Task: estimate the r²SCAN ΔSCF on r²SCAN+rVV10 geometries result for a surface Zn atom (bonded to 4 O; 1.1 Å below the adsorbate-free surface's top heavy atom) beside the adsorbed product of the step OH* + tBuOH → OtBu* + H2O on hydroxylated wurtzite ZnO(0001) surface with 5.6 OH per nm² in bridge sites (coverage 0.92 per nm²) (remark: the slab has an unscreened polarization field; the product may have lower forms).
Answer: final-state component of the Zn 2p3/2 CLS (referenced to the substrate line) 0.29 eV